First-principles data

PBE run on cubic NiSnSe in P213, on the lattice of PtSnSe finished: computed energy gap = 0.00 eV